Calculated properties

Compound & Space group & System & Functional & Remark & Result \\
\hline
interstitial H near the interface of SiO2 on the polar faces of GaN & - & 5.0 Å into the GaN from interface 1, the Ga face, (0001), of GaN against SiO2, bonded to 1 N at charge +1, bonded to 3 Ga at charge -1 & TASK & one site in one model; one charge is only metastable; the same calculation in HSE06 missed its lab check & energy of the +1/0 transition level relative to the valence-band edge of GaN 3.51 eV \\
amorphous SiO2 with 4.1 OH per nm² & - & reaction Ru(chd)(CO)3 → Ru(chd)(CO)2* + CO (Ru(chd)(CO)3 = tricarbonyl(1,3-cyclohexadiene)ruthenium) at a full inhibitor layer of acetic acid (bound by AcOH + OH* → C2H3O2* + H2O; 3.4 per nm²), less one molecule per cell,, 1.45 nm² cell, gas at 10 Pa & transition-state theory on r²SCAN+rVV10 & not checked against measurements; one patch of a glass that a learned potential made; the slab has a lower form; with estimated vibrations & base-10 logarithm of the product desorption rate constant in s⁻¹ at 250 °C 12.2; log10 of the reactive sticking probability at 250 °C -13.8 \\
TiSi & Pnma & B bound to the Si vacancy, B coordinated by 2 Si and 7 Ti & RPBE on rescaled r²SCAN geometries & not checked against measurements & binding energy E$_b$ between the vacancy and the B interstitial (zero-point vibrations omitted, positive if binding is favourable) 3.34 eV; zero-point-corrected vacancy binding energy E$_{bind}$ of interstitial B (ZPE from r2SCAN, positive when binding is favorable) 3.38 eV \\
bare TiN(100) vs. amorphous SiO$_2$ (4.1 OH nm⁻²) & - & initial uptake of dicarbonyl(methylcyclopentadienyl)(nitrosyl)molybdenum after the inhibitor acetylacetone (enol) (100 Pa; a full layer wherever it stays), precursor partial pressure 10 Pa & transition-state theory on r²SCAN+rVV10 (no better than guessing on published processes) & this method missed its lab check on sticking probabilities; first steps on ideal surfaces, not a film's selectivity; one patch of a glass that a learned potential made; the limits are for a further step that takes 1 s or no time; the slab has a lower form; this approach missed its lab check on selectivity; uptake on TiN(100) may be too low & lower limit of log10 of the uptake rate on TiN(100) over that on SiO$_2$ at 150 °C -32.9; lower limit of log10 of the uptake rate on TiN(100) over that on SiO$_2$ at 250 °C -27.1; lower limit of log10 of the uptake rate on TiN(100) over that on SiO$_2$ at 350 °C -23.1; upper estimate of the log10 relative uptake rate, TiN (100) versus SiO$_2$, at 150 °C -9.3; upper estimate of the log10 relative uptake rate, TiN (100) versus SiO$_2$, at 250 °C -8.0; upper estimate of the log10 relative uptake rate, TiN (100) versus SiO$_2$, at 350 °C -7.1 \\
Ag ad-cluster of 3 atoms on Ru(0001) & - & best structure from the search, no reaction with the substrate & RPBE & the same calculation in r2SCAN+rVV10 missed its lab check & cluster binding energy per atom vs. separated adatoms on the surface (positive = bound) 0.03 eV; energy to remove one atom from the cluster as an isolated adatom 0.06 eV; ΔE per atom relative to bulk metal -0.16 eV; cohesive energy per atom of the adsorbed cluster, including its bonding to the surface, vs. free atoms (positive = bound) 2.17 eV \\
m-phase HfO$_2$(010) film between TiN(001) contacts with 3.7 added oxygen atoms per square nanometer & - & O atom (bonded to 1 Ti at 1.97 Å and 3 Hf at 2.10 to 2.82 Å; 3.1 Å from the defect's centre; 2.1 Å into the monoclinic HfO2(010) from the electrode's outer plane) at an N vacancy (in the electrode's outer plane) in a stack & LAK ΔSCF on r²SCAN geometries & atoms' shifts narrowly missed their lab check; one small model of the interface; the oxide's binding energies are probably too high & binding energy of the oxygen 1s core level from the Fermi energy, calibrated using one experimental line 530.52 eV \\
wurtzite ZnO & P6$_3$mc & complex of Ag at the Zn position and an O-site vacancy, defect charge of -1 & r2SCAN meta-GGA & - & average partial charge from Bader analysis of 3 zinc atoms 2.1 Å away from the defect center 1.01 e; average partial charge from Bader analysis of 3 oxygen atoms 2.8 Å away from the defect center -1.25 e; atoms-in-molecules (AIM) charge of one zinc atom 3.1 Å from the defect's center 1.26 e; atoms-in-molecules (AIM) charge of one oxygen atom 3.1 Å from the defect's center -1.27 e; average partial charge from Bader analysis of 3 oxygen atoms 3.3 Å away from the defect center -1.27 e; atoms-in-molecules (AIM) charge of one zinc atom 3.5 Å from the defect's center 1.27 e \\
3C-SiC:Al (F-43m, 1.56% of Si sites, [Al] = 7.6×10²⁰ cm⁻³) & - & periodic neutral impurities, r2SCAN lattice of the undoped host, spin-orbit coupling neglected & r2SCAN meta-GGA & not checked against measurements & E$_v$(doped) − E$_v$(undoped) for the lowest sublevel of the split edge -0.342 eV; SW of the lowest VBM sublevel 9 %; doping shift ΔE$_v$ of the second-lowest-energy component of the split VB edge 0.070 eV; spectral weight of the second-lowest sublevel of the split valence band edge 90 % \\
bare Cu(111) & - & reaction HfCp(NMe2)3 → C11H22HfN3* + H* (by C-H scission; HfCp(NMe2)3 = (cyclopentadienyl)tris(dimethylamido)hafnium) at a full inhibitor layer of benzotriazole (bound by benzotriazole → C6H4N3* + ½ H2; 4.7 per nm²), less one molecule per cell,, 1.48 nm² cell, gas at 10 Pa & transition-state theory on r²SCAN+rVV10 & not checked against measurements; a product has no bond to the surface, and might desorb; the inhibitors move aside, over an unknown barrier; with estimated vibrations & base-10 logarithm of the reverse rate coefficient in s⁻¹ at 250 °C -3.1 \\
Ru monomer on Ta(110) with a quarter of the first-layer atoms replaced by Pt & - & - & transition-state theory on RPBE with r²SCAN+rVV10's prefactor & not checked against measurements; the added element's arrangement is assumed; the prefactor is assumed, and may be tenfold off & exchange rate per path with a surface atom at 25 °C 0.043 s⁻¹; exchange rate per path with a surface atom at 100 °C 25 s⁻¹; exchange rate per path with a surface atom at 250 °C 35000 s⁻¹; exchange rate per path with a surface atom at 400 °C 1.9e+06 s⁻¹ \\
gas-phase dissociation ZrCl4(py) → ZrCl4 + pyridine & - & py: pyridine & B2GP-PLYP-D3(BJ)//ωB97X-D3(BJ) & not checked against measurements & dissociation energy at 0 K 1.07 eV \\
RhF$_5$/Rh(111) & - & - & r²SCAN+rVV10//rev-vdW-DF2 & the same calculation in rev-vdW-DF2 missed its lab check; the slab's lower magnetic state isn't used & adsorption energy ΔE$_{ads}$ (exothermic negative) -5.53 eV; E$_f$ [reference phases: Rh(s), HF(g), H$_2$(g)] 1.04 eV \\